DFT results

formula; system; functional; remark; result
amorphous In-Ga mixed oxide with a molar In-to-Ga ratio of 1:1; "O atom (bonded to 2 In and 1 Ga; 2.26 Å from the defect) at interstitial H (charge -1; as a hydroxyl; nearest metals Ga at 2.4 Å, In at 2.6 Å, Ga at 2.9 Å, Ga at 3.0 Å and Ga at 3.1 Å)"; HSE06 on r2SCAN geometries; "such values missed their lab check; a learned potential made the glass; metals trap two of the electrons, and in HSE06 such forms are almost never as stable as charge +1; includes a lasting rearrangement of the glass"; electric quadrupole coupling constant C_Q of the O-17 nucleus 4.77 MHz
bare Ru(10-10); MoO2Cl2 adsorbed, 0.92 nm² cell; transition-state theory on optB88-vdW//r2SCAN+rVV10; "not checked against measurements; its electronic state is in doubt; r2SCAN+rVV10's magnetism here may be an artefact"; "Arrhenius E_a for molecular desorption at 250 °C 4.25 eV; log10 of the rate coefficient for molecular desorption in s⁻¹ at 150 °C -32.6; log10 of the rate coefficient for molecular desorption in s⁻¹ at 250 °C -22.9; log10 of the rate coefficient for molecular desorption in s⁻¹ at 350 °C -16.4; log10 of the rate coefficient for molecular desorption in s⁻¹ at 450 °C -11.7"